First-principles data

## gaseous GaMe(nBu), name: butyl(methyl)gallium
binary-encounter-Bethe (BEB) theory on Hartree-Fock orbitals with an ωB97M-V threshold results
remark: not checked against measurements
total electron-impact ionization cross section at 50 eV: 16.2 Å²
total electron-impact ionization cross section at 70 eV: 17.1 Å²
total electron-impact ionization cross section at 100 eV: 16.5 Å²
total electron-impact ionization cross section at 200 eV: 13.1 Å²
total electron-impact ionization cross section at 500 eV: 7.81 Å²
total electron-impact ionization cross section at 1000 eV: 4.80 Å²

## gaseous Ge(vinyl)3, name: trivinylgermanium
binary-encounter-Bethe (BEB) theory on Hartree-Fock orbitals with an ωB97M-V threshold results
remark: not checked against measurements
total electron-impact ionization cross section at 50 eV: 17.3 Å²
total electron-impact ionization cross section at 70 eV: 18.0 Å²
total electron-impact ionization cross section at 100 eV: 17.2 Å²
total electron-impact ionization cross section at 200 eV: 13.3 Å²
total electron-impact ionization cross section at 500 eV: 7.65 Å²
total electron-impact ionization cross section at 1000 eV: 4.60 Å²

## gaseous Y(OH), name: hydroxoyttrium
binary-encounter-Bethe (BEB) theory on Hartree-Fock orbitals with an ωB97M-V threshold results
remark: not checked against measurements; Hartree-Fock's electronic state may differ from DFT's
total electron-impact ionization cross section at 50 eV: 7.88 Å²
total electron-impact ionization cross section at 70 eV: 7.65 Å²
total electron-impact ionization cross section at 100 eV: 7.05 Å²
total electron-impact ionization cross section at 200 eV: 5.33 Å²
total electron-impact ionization cross section at 500 eV: 3.07 Å²
total electron-impact ionization cross section at 1000 eV: 1.85 Å²

## gaseous AlMe(OMe), name: methoxo(methyl)aluminium
binary-encounter-Bethe (BEB) theory on Hartree-Fock orbitals with an ωB97M-V threshold results
remark: not checked against measurements
total electron-impact ionization cross section at 50 eV: 10.1 Å²
total electron-impact ionization cross section at 70 eV: 10.5 Å²
total electron-impact ionization cross section at 100 eV: 10.1 Å²
total electron-impact ionization cross section at 200 eV: 7.96 Å²
total electron-impact ionization cross section at 500 eV: 4.64 Å²
total electron-impact ionization cross section at 1000 eV: 2.80 Å²

## gaseous In(dmae), name: (2-dimethylaminoethoxo)indium
binary-encounter-Bethe (BEB) theory on Hartree-Fock orbitals with an ωB97M-V threshold results
remark: not checked against measurements
total electron-impact ionization cross section at 50 eV: 16.5 Å²
total electron-impact ionization cross section at 70 eV: 17.7 Å²
total electron-impact ionization cross section at 100 eV: 17.5 Å²
total electron-impact ionization cross section at 200 eV: 14.4 Å²
total electron-impact ionization cross section at 500 eV: 8.71 Å²
total electron-impact ionization cross section at 1000 eV: 5.36 Å²

## gaseous CoCp(CO)2, name: dicarbonyl(cyclopentadienyl)cobalt
binary-encounter-Bethe (BEB) theory on Hartree-Fock orbitals with an ωB97M-V threshold results
remark: not checked against measurements; its ionization threshold is unsure; Hartree-Fock's electronic state may differ from DFT's
total electron-impact ionization cross section at 50 eV: 15.9 Å²
total electron-impact ionization cross section at 70 eV: 17.6 Å²
total electron-impact ionization cross section at 100 eV: 17.9 Å²
total electron-impact ionization cross section at 200 eV: 15.3 Å²
total electron-impact ionization cross section at 500 eV: 9.65 Å²
total electron-impact ionization cross section at 1000 eV: 6.04 Å²

## gaseous AlH(NH3), name: amminehydridoaluminium
binary-encounter-Bethe (BEB) theory on Hartree-Fock orbitals with an ωB97M-V threshold results
remark: not checked against measurements
total electron-impact ionization cross section at 50 eV: 8.20 Å²
total electron-impact ionization cross section at 70 eV: 7.91 Å²
total electron-impact ionization cross section at 100 eV: 7.17 Å²
total electron-impact ionization cross section at 200 eV: 5.20 Å²
total electron-impact ionization cross section at 500 eV: 2.87 Å²
total electron-impact ionization cross section at 1000 eV: 1.70 Å²

## gaseous Rh(acac)(CO), name: (acetylacetonato)(carbonyl)rhodium
binary-encounter-Bethe (BEB) theory on Hartree-Fock orbitals with an ωB97M-V threshold results
remark: not checked against measurements; Hartree-Fock's electronic state may differ from DFT's
total electron-impact ionization cross section at 50 eV: 19.9 Å²
total electron-impact ionization cross section at 70 eV: 21.7 Å²
total electron-impact ionization cross section at 100 eV: 21.8 Å²
total electron-impact ionization cross section at 200 eV: 18.1 Å²
total electron-impact ionization cross section at 500 eV: 11.1 Å²
total electron-impact ionization cross section at 1000 eV: 6.83 Å²

## gaseous GeH2(iPr), name: dihydrido(isopropyl)germanium
binary-encounter-Bethe (BEB) theory on Hartree-Fock orbitals with an ωB97M-V threshold results
remark: not checked against measurements
total electron-impact ionization cross section at 50 eV: 12.1 Å²
total electron-impact ionization cross section at 70 eV: 12.5 Å²
total electron-impact ionization cross section at 100 eV: 11.9 Å²
total electron-impact ionization cross section at 200 eV: 9.13 Å²
total electron-impact ionization cross section at 500 eV: 5.21 Å²
total electron-impact ionization cross section at 1000 eV: 3.12 Å²

## gaseous Ge(NMe2)4, name: tetrakis(dimethylamino)germane
binary-encounter-Bethe (BEB) theory on Hartree-Fock orbitals with an ωB97M-V threshold results
remark: not checked against measurements
total electron-impact ionization cross section at 50 eV: 31.9 Å²
total electron-impact ionization cross section at 70 eV: 34.1 Å²
total electron-impact ionization cross section at 100 eV: 33.3 Å²
total electron-impact ionization cross section at 200 eV: 26.5 Å²
total electron-impact ionization cross section at 500 eV: 15.6 Å²
total electron-impact ionization cross section at 1000 eV: 9.42 Å²

## gaseous Ni(dmap)2, name: bis(1-dimethylamino-2-propoxo)nickel
binary-encounter-Bethe (BEB) theory on Hartree-Fock orbitals with an ωB97M-V threshold results
remark: not checked against measurements; Hartree-Fock's electronic state may differ from DFT's
total electron-impact ionization cross section at 50 eV: 30.8 Å²
total electron-impact ionization cross section at 70 eV: 34.0 Å²
total electron-impact ionization cross section at 100 eV: 34.4 Å²
total electron-impact ionization cross section at 200 eV: 29.0 Å²
total electron-impact ionization cross section at 500 eV: 17.9 Å²
total electron-impact ionization cross section at 1000 eV: 11.1 Å²

## gaseous Ru(OH), name: hydroxoruthenium
binary-encounter-Bethe (BEB) theory on Hartree-Fock orbitals with an ωB97M-V threshold results
remark: not checked against measurements; Hartree-Fock's electronic state may differ from DFT's
total electron-impact ionization cross section at 50 eV: 7.99 Å²
total electron-impact ionization cross section at 70 eV: 8.42 Å²
total electron-impact ionization cross section at 100 eV: 8.31 Å²
total electron-impact ionization cross section at 200 eV: 6.86 Å²
total electron-impact ionization cross section at 500 eV: 4.18 Å²
total electron-impact ionization cross section at 1000 eV: 2.57 Å²

## gaseous ZnMe(NHtBu), name: (tert-butylamido)(methyl)zinc
binary-encounter-Bethe (BEB) theory on Hartree-Fock orbitals with an ωB97M-V threshold results
remark: not checked against measurements
total electron-impact ionization cross section at 50 eV: 17.5 Å²
total electron-impact ionization cross section at 70 eV: 18.7 Å²
total electron-impact ionization cross section at 100 eV: 18.4 Å²
total electron-impact ionization cross section at 200 eV: 15.0 Å²
total electron-impact ionization cross section at 500 eV: 9.12 Å²
total electron-impact ionization cross section at 1000 eV: 5.65 Å²

## gaseous MoO(Me-amd), name: (N,N'-dimethylacetamidinato)oxomolybdenum
binary-encounter-Bethe (BEB) theory on Hartree-Fock orbitals with an ωB97M-V threshold results
remark: not checked against measurements; Hartree-Fock's electronic state may differ from DFT's
total electron-impact ionization cross section at 50 eV: 17.8 Å²
total electron-impact ionization cross section at 70 eV: 19.2 Å²
total electron-impact ionization cross section at 100 eV: 19.0 Å²
total electron-impact ionization cross section at 200 eV: 15.5 Å²
total electron-impact ionization cross section at 500 eV: 9.33 Å²
total electron-impact ionization cross section at 1000 eV: 5.71 Å²

## gaseous Ga(tBu)2, name: bis(tert-butyl)gallium
binary-encounter-Bethe (BEB) theory on Hartree-Fock orbitals with an ωB97M-V threshold results
remark: not checked against measurements
total electron-impact ionization cross section at 50 eV: 23.5 Å²
total electron-impact ionization cross section at 70 eV: 24.8 Å²
total electron-impact ionization cross section at 100 eV: 24.1 Å²
total electron-impact ionization cross section at 200 eV: 19.1 Å²
total electron-impact ionization cross section at 500 eV: 11.3 Å²
total electron-impact ionization cross section at 1000 eV: 6.92 Å²

## gaseous SiMe3(NiPr2), name: (diisopropylamino)trimethylsilane
binary-encounter-Bethe (BEB) theory on Hartree-Fock orbitals with an ωB97M-V threshold results
remark: not checked against measurements
total electron-impact ionization cross section at 50 eV: 28.0 Å²
total electron-impact ionization cross section at 70 eV: 29.8 Å²
total electron-impact ionization cross section at 100 eV: 29.0 Å²
total electron-impact ionization cross section at 200 eV: 22.9 Å²
total electron-impact ionization cross section at 500 eV: 13.3 Å²
total electron-impact ionization cross section at 1000 eV: 8.05 Å²

## gaseous Ni(C2H4), name: (ethylene)nickel
binary-encounter-Bethe (BEB) theory on Hartree-Fock orbitals with an ωB97M-V threshold results
remark: not checked against measurements; its ionization threshold is unsure; Hartree-Fock's electronic state may differ from DFT's
total electron-impact ionization cross section at 50 eV: 8.03 Å²
total electron-impact ionization cross section at 70 eV: 8.80 Å²
total electron-impact ionization cross section at 100 eV: 8.99 Å²
total electron-impact ionization cross section at 200 eV: 7.93 Å²
total electron-impact ionization cross section at 500 eV: 5.21 Å²
total electron-impact ionization cross section at 1000 eV: 3.33 Å²

## gaseous Ru(N2), name: (dinitrogen)ruthenium
binary-encounter-Bethe (BEB) theory on Hartree-Fock orbitals with an ωB97M-V threshold results
remark: not checked against measurements; Hartree-Fock's electronic state may differ from DFT's
total electron-impact ionization cross section at 50 eV: 9.82 Å²
total electron-impact ionization cross section at 70 eV: 10.3 Å²
total electron-impact ionization cross section at 100 eV: 10.0 Å²
total electron-impact ionization cross section at 200 eV: 8.17 Å²
total electron-impact ionization cross section at 500 eV: 4.93 Å²
total electron-impact ionization cross section at 1000 eV: 3.02 Å²

## gaseous VCp, name: (cyclopentadienyl)vanadium
binary-encounter-Bethe (BEB) theory on Hartree-Fock orbitals with an ωB97M-V threshold results
remark: not checked against measurements; Hartree-Fock's electronic state may differ from DFT's
total electron-impact ionization cross section at 50 eV: 14.4 Å²
total electron-impact ionization cross section at 70 eV: 14.8 Å²
total electron-impact ionization cross section at 100 eV: 14.2 Å²
total electron-impact ionization cross section at 200 eV: 11.2 Å²
total electron-impact ionization cross section at 500 eV: 6.63 Å²
total electron-impact ionization cross section at 1000 eV: 4.04 Å²

## gaseous Ni(CO)2(N2), name: dicarbonyl(dinitrogen)nickel
binary-encounter-Bethe (BEB) theory on Hartree-Fock orbitals with an ωB97M-V threshold results
remark: not checked against measurements; its ionization threshold is unsure; Hartree-Fock's electronic state may differ from DFT's
total electron-impact ionization cross section at 50 eV: 8.87 Å²
total electron-impact ionization cross section at 70 eV: 10.3 Å²
total electron-impact ionization cross section at 100 eV: 10.9 Å²
total electron-impact ionization cross section at 200 eV: 9.99 Å²
total electron-impact ionization cross section at 500 eV: 6.71 Å²
total electron-impact ionization cross section at 1000 eV: 4.33 Å²

## gaseous Ta(NtBu)F, name: (tert-butylimido)fluorotantalum
binary-encounter-Bethe (BEB) theory on Hartree-Fock orbitals with an ωB97M-V threshold results
remark: not checked against measurements; Hartree-Fock's electronic state may differ from DFT's; spin-contaminated
total electron-impact ionization cross section at 50 eV: 17.3 Å²
total electron-impact ionization cross section at 70 eV: 18.3 Å²
total electron-impact ionization cross section at 100 eV: 17.9 Å²
total electron-impact ionization cross section at 200 eV: 14.3 Å²
total electron-impact ionization cross section at 500 eV: 8.51 Å²
total electron-impact ionization cross section at 1000 eV: 5.19 Å²

## gaseous ReI4, name: rhenium tetraiodide
binary-encounter-Bethe (BEB) theory on Hartree-Fock orbitals with an ωB97M-V threshold results
remark: not checked against measurements; its ionization threshold is unsure; Hartree-Fock's electronic state may differ from DFT's
total electron-impact ionization cross section at 50 eV: 24.2 Å²
total electron-impact ionization cross section at 70 eV: 24.0 Å²
total electron-impact ionization cross section at 100 eV: 22.1 Å²
total electron-impact ionization cross section at 200 eV: 16.3 Å²
total electron-impact ionization cross section at 500 eV: 9.06 Å²
total electron-impact ionization cross section at 1000 eV: 5.37 Å²

## gaseous SnMe3(NMe2), name: (dimethylamido)trimethyltin
binary-encounter-Bethe (BEB) theory on Hartree-Fock orbitals with an ωB97M-V threshold results
remark: not checked against measurements
total electron-impact ionization cross section at 50 eV: 19.8 Å²
total electron-impact ionization cross section at 70 eV: 20.8 Å²
total electron-impact ionization cross section at 100 eV: 20.0 Å²
total electron-impact ionization cross section at 200 eV: 15.6 Å²
total electron-impact ionization cross section at 500 eV: 9.03 Å²
total electron-impact ionization cross section at 1000 eV: 5.43 Å²

## gaseous TiO(OH), name: hydroxooxotitanium
binary-encounter-Bethe (BEB) theory on Hartree-Fock orbitals with an ωB97M-V threshold results
remark: not checked against measurements; its ionization threshold is unsure; Hartree-Fock's electronic state may differ from DFT's
total electron-impact ionization cross section at 50 eV: 6.51 Å²
total electron-impact ionization cross section at 70 eV: 7.12 Å²
total electron-impact ionization cross section at 100 eV: 7.22 Å²
total electron-impact ionization cross section at 200 eV: 6.16 Å²
total electron-impact ionization cross section at 500 eV: 3.85 Å²
total electron-impact ionization cross section at 1000 eV: 2.40 Å²